ωB97X-D3(BJ) run on gaseous ZrCl4(CO), name: carbonyltetrachlorozirconium finished: zero point energy (ZPE) = 0.334 eV, minimum harmonic frequency ω_min = 53 cm^-1, harmonic wavenumber of the highest-frequency mode = 2299 cm^-1
a collision-limit estimate on PBE0-D3(BJ) run on the gas-phase reaction AlF2 → AlF + F (remark: not checked against measurements) finished: log10 k_∞ (s⁻¹), upper bound, 200 °C = -32.6, log10 k_∞ (s⁻¹), upper bound, 300 °C = -24.2, log10 k_∞ (s⁻¹), upper bound, 400 °C = -18.2
rev-vdW-DF2//r2SCAN+rVV10 run on OH-terminated amorphous SiO2 (4.1 OH nm⁻²), reaction O-H* + WCl5 → O-WCl4* + HCl at a full inhibitor layer of bis(dimethylamino)dimethylsilane (bound by SiMe2(NMe2)2 + H* → SiC4H12N* + C2H7N; 2.1 per nm²), 1.45 nm² supercell (remark: not checked against measurements; an unconfirmed saddle; one patch of a glass that a learned potential made; the slab has a lower form) finished: ΔE_TS (vs. separated reactants) = 0.23 eV, reaction barrier from the adsorbed state = 1.18 eV, ΔE_TS, inhibited minus uninhibited surface, each at its best site = 0.59 eV
r2SCAN + Boltzmann transport with electron-phonon scattering run on tetratin triphosphide (R-3m) (remark: this method missed its lab check) finished: electron-phonon resistivity at 295 K along [100] = 18.0 μΩ·cm, phonon-limited electrical resistivity along c at 295 K = 36.1 μΩ·cm, resistivity due to phonon scattering at T = 295 K (1/σ_avg, with σ averaged over directions) = 21.6 μΩ·cm, electron mean free path λ at 295 K, from the ρλ product and the phonon-limited resistivity = 9.21 nm
HSE06+rVV10 on r2SCAN+rVV10 geometries run on lone Fe atom on a free-standing graphene membrane with a divacancy, 4 of its perimeter carbon atoms being replaced by O (remark: not checked against measurements; a lower path may be missing; assumes that the spin changes freely; a lower state that displaces an atom of the sheet isn't counted) finished: penetration barrier through the sheet from the most stable site = 2.08 eV
optB88-vdW//rev-vdW-DF2 run on SiBr3I adsorbed on the Si-terminated C54 TiSi2(111) surface (remark: the same calculation in rev-vdW-DF2 missed its lab check on binding energies) finished: ΔG of adsorption at 200 °C and a pressure of 10 Pa, harmonic adsorbate model = 0.70 eV, ΔG of adsorption at 300 °C and a pressure of 10 Pa, harmonic adsorbate model = 0.96 eV, ΔG of adsorption at 400 °C and a pressure of 10 Pa, harmonic adsorbate model = 1.22 eV
optB88-vdW//rev-vdW-DF2 run on SiH2Cl2* decomposition to SiH2Cl* + Cl* over Ni/Si-terminated NiSi(111) with 2.6 atoms/nm² of predeposited silicon, surface cell area 1.16 nm² (remark: the same calculation in rev-vdW-DF2 missed its lab check on clean surfaces' barriers; the clean surface's value is doubtful) finished: transition-state destabilisation relative to the clean surface, both energies referenced to the gas (positive = less stable) = 0.60 eV
r2SCAN+rVV10//rev-vdW-DF2 run on splitting of SiH3OCH3* into CH3O* and SiH3* on the TaSi2(10-12) surface with silicon as the outermost layer (remark: not checked against measurements) finished: reaction energy with each species adsorbed separately = -0.48 eV
rev-vdW-DF2//r2SCAN+rVV10 run on Cl-terminated Si(100)-(2×1), one Cl per dimer atom, etch step (*Si)2(*SiCl)SiCl + HCl(g) → (*Si)(*SiCl)SiCl2 + *SiH (HCl breaking the Si-Si back bond), 1.18 nm² surface cell (remark: not checked against measurements) finished: energy of adsorption before the reaction step (negative if bound) = -0.14 eV, energy of the product relative to the separated reactants = 0.17 eV
r2SCAN-D4//PBE0-D3(BJ) run on gas-phase reaction GaH2(NEt2) → GaH3 + EtN=CHMe (remark: not checked against measurements) finished: enthalpy of reaction at 298 K = 126.2 kJ mol⁻¹
LAK on r2SCAN geometries run on amorphous InGaZnO4 with a low mass density of 5.53 g cm⁻³, O atom (bonded to 1 In, 1 Ga and 1 Zn; 2.68 Å from the defect) at an O vacancy (charge +2; the missing O was bonded to 1 In, 2 Ga and 1 Zn; nearest metals Ga at 2.1 Å, Ga at 2.2 Å, In at 2.5 Å, Zn at 2.8 Å and Ga at 3.7 Å) (remark: such values missed their lab check; a learned potential made the glass) finished: C_Q (e²qQ/h) of ¹⁷O = 4.04 MHz
ωB97M-V//ωB97X-D3(BJ) run on dissociative (e,2e) reaction of gas-phase MgHCl leading to neutral MgCl and the H⁺ ion (remark: not checked against measurements) finished: thermochemical threshold E_th(0 K) = 16.49 eV
B2GP-PLYP-D3(BJ)//ωB97X-D3(BJ) run on gas-phase dissociative electron attachment e⁻ + GaH2(NHMe) → GaH(NHMe) + H⁻ (remark: not checked against measurements) finished: thermochemical threshold E_th(0 K) = 2.91 eV
r2SCAN with HSE06 band edges run on C (Fd-3m), Ru on C's site (remark: less sure for a partly filled d or f shell; the host's gap may be too narrow) finished: (0/+) level relative to the valence band maximum = 0.35 eV, (0/+) level's depth below the conduction band minimum = 4.95 eV, (-/0) level relative to the valence band maximum = 4.97 eV, (-/0) level's depth below the conduction band minimum = 0.33 eV
DFT-r2SCAN run on polar orthorhombic (Pca21) HfO2 with Y on 3.12% of the cation sites, Sc on 3.12% of the cation sites and compensating vacancies on 1.56% of the O sites, stress-free, one quasi-random Hf30YScO63 cell, uniform polarization reversal through the tetragonal structure (remark: not checked against measurements) finished: barrier height for polarization switching = 67.3 meV per formula unit, end-point energy difference of the switching path (final minus initial) at fixed dopant arrangement = 10.2 meV per formula unit, half the switched polarization along c = 48.3 μC/cm2
optB88-vdW//rev-vdW-DF2 run on the reaction H2O* + O* → 2 OH* on N/Ti-terminated TiN(100) (remark: the same calculation in rev-vdW-DF2 missed its lab check; a lower minimum lies just before the saddle; the top lies below the separated reactants or products) finished: barrier height from the separately adsorbed reactants = -0.58 eV
DFT-r2SCAN run on added nitrogen atom in amorphous Ta2N, averaged over cells (remark: not checked against measurements; a learned potential made the glass) finished: zero-point correction to the solution energy at the most stable site (from N2 gas) = 0.03 eV
B2GP-PLYP-D3(BJ)//ωB97X-D3(BJ) run on dissociative (e,2e) reaction of gas-phase TaF(NH2) leading to neutral Ta(NH2) and the F⁺ ion (remark: not checked against measurements; a ground state's spin is unsure; spin-contaminated) finished: thermochemical threshold E_th(0 K) = 23.91 eV
r2SCAN+rVV10 run on atomic Cl adsorbed on GaN(10-10), with one F on each top Ga and one H on each top N, coverage 1.01 per nm² (remark: not checked against measurements) finished: binding energy to the surface (negative if bound) = -0.41 eV, adsorption energy relative to ½ Cl2 = 0.90 eV
HSE06 on r2SCAN geometries run on amorphous In-Zn-O with In:Zn = 1:1, O atom (bonded to 3 In; 3.43 Å from the defect) at interstitial H (charge -1; as a hydroxyl; nearest metals In at 2.7 Å, In at 2.7 Å, In at 2.9 Å, In at 3.1 Å and Zn at 3.1 Å) (remark: such values missed their lab check; a learned potential made the glass; it may ionize in a larger cell; metals trap two of the electrons, and in HSE06 such forms are almost never as stable as charge +1; includes a lasting rearrangement of the glass) finished: C_Q (e²qQ/h) of ¹⁷O = 5.60 MHz
DFT-r2SCAN run on tetragonal La:ZrO2 (space group P42/nmc) with 12.5% La on the cation sublattice, 3.12% compensating vacancies on the O sublattice and sequential dopant filling of adjacent cation layers perpendicular to the polar phase's c axis, Zr28La4O62 supercell, zero stress (remark: not checked against measurements; the tetragonal cell is distorted, and is tetragonal only on average) finished: orientationally averaged ε_∞ = 4.95
ωB97M-V//ωB97X-D3(BJ) run on gas-phase dissociation Ir(EtCp)(C2H4)2⁺ → Ir(C2H4)2 + EtCp⁺ (remark: not checked against measurements; a ground state's spin is unsure) finished: dissociation energy D_0 = 4.88 eV
HSE06-D3(BJ)//r2SCAN+rVV10 with a ωB97M-V cluster correction run on H-terminated Ge(110), reaction SiH3(g) + H* → SiH4(g) (abstraction by a radical) at a surface Ge atom, 1.36 nm² surface cell (remark: not checked against measurements) finished: reaction energy ΔE, separated reactants → separated products = -0.95 eV, energy change from separated reactants to products still adsorbed on the surface = -1.14 eV, E_des of the gaseous product = 0.19 eV
r2SCAN+rVV10 run on clean (110)-oriented NiAl surface, surface Al atom (bonded to 6 Ni and 2 Al, and to N of the adsorbate; 0.2 Å above the adsorbate-free surface's top heavy atom) beside intact adsorbed MeNH2, areal coverage of 1.08 per square nanometer finished: minimum bond distance r_min(Al–Ni) = 2.51 angstrom, Al-Ni bond length (max) = 2.68 angstrom, r(Al-Al) = 2.88 angstrom, Al–N bond length to the adsorbate = 2.07 angstrom
ωB97X-D3(BJ) run on the transition state of the gas-phase ligand exchange Ir(acac)(CO)2 + AlCl3 → IrCl(CO)2 + Al(acac)Cl2, singlet path, step 1 of 2; acac: acetylacetonate finished: absolute value of the imaginary frequency = 74 cm^-1, Hirshfeld group charge Q of the atoms originating from the first reactant = 0.23 e
rev-vdW-DF2 with HSE06 band edges run on magnesia, Li interstitial (Li_i), using elemental reference phases for the atomic chemical potentials (remark: a lower state may be missing; not checked against measurements) finished: formation energy ΔE_f with the Fermi level at the center of the bandgap = 2.06 eV, equilibrium charge state for a mid-gap Fermi level = 1 e
DFT-r2SCAN run on indium-doped AlN, rocksalt phase, doping level 25% of cation sites, fully relaxed Al36In12N48 supercell, one special quasi-random structure (remark: the same calculation in r2SCAN+rVV10 missed its lab check) finished: energy relative to the wurtzite-type (B4) structure = 463.1 meV per formula unit
r2SCAN-D4//ωB97X-D3(BJ) run on gas-phase dissociative electron attachment e⁻ + Ti(C5Me5)(OMe)3 → Ti(C5Me5)(OMe)2⁻ + OCH3 (remark: not checked against measurements; a ground state's spin is unsure) finished: thermochemical threshold E_th(0 K) = 3.77 eV
r2SCAN+rVV10 run on bare (110) face of molybdenum, reaction [C4H9S]* + InMe3 → Me* + [C4H9S]InMe2* (InMe3 = trimethylindium) at a full inhibitor layer of butanethiol (bound by BuSH → C4H9S* + ½ H2; 5.9 per nm²), less one molecule per cell,, 1.54 nm² supercell (remark: not checked against measurements; from a constrained structure, not a true saddle) finished: ΔE_TS (vs. separated reactants) = -0.50 eV
optB88-vdW//rev-vdW-DF2 run on PF3-covered Si-terminated CoSi2(111), surface cell area 1.12 nm² (remark: not checked against measurements; at best metastable in rev-vdW-DF2) finished: mean adsorption energy per adsorbate at 5.4 per nm² (negative values mean binding) = -0.49 eV
RPBE + transition-state theory with r2SCAN vibrations run on yttrium monosilicide (Cmcm), 0.2 at.% Y-rich (remark: the same calculation in r2SCAN missed its lab check on diffusion in compounds; a lower path may exist) finished: activation energy for net-transport (non-tracer) diffusion of Y along the c axis at 300 °C = 2.27 eV, log10 of the mass-transport (non-tracer) diffusion coefficient of Y along the c axis in cm²/s at 100 °C = -34.2, log10 of the mass-transport (non-tracer) diffusion coefficient of Y along the c axis in cm²/s at 300 °C = -23.4, log10 of the mass-transport (non-tracer) diffusion coefficient of Y along the c axis in cm²/s at 400 °C = -20.5
transition-state theory on optB88-vdW//r2SCAN+rVV10 (no better than guessing on published processes) run on bare Ru(0001) versus amorphous Al2O3 with 7.2 OH per nm², initial uptake of tricarbonyl(trimethylenemethane)ruthenium after the inhibitor aniline (100 Pa; a full layer wherever it stays), precursor at 10 Pa (remark: r2SCAN+rVV10 missed its lab check on sticking probabilities; first steps on ideal surfaces, not a film's selectivity; one patch of a glass that a learned potential made; the limits are for a further step that takes 1 s or no time; the slab has a lower form; this approach missed its lab check on selectivity; uptake on Ru(0001) may be too high) finished: lower bound on the uptake rate on Ru(0001) relative to that on Al2O3 at 150 °C, as log10 = 6.6, upper estimate of log10 of the uptake rate on Ru(0001) relative to Al2O3 at 150 °C = 9.9